At the HISS level, an O vacancy with added H near the interface of monoclinic HfO$_{2}$(001) on amorphous SiO$_{2}$ (located in the monoclinic-phase HfO$_{2}$, 0.8 Å off interface #2) (remark: one site in one model; the passivant doesn't stay bonded at the defect; includes a wider rearrangement of the stack; its depth differs with its charge; the same calculation in HSE06 missed its lab check) shows a transition level above valence band of monoclinic HfO2 (+3/+1) of 3.60 eV.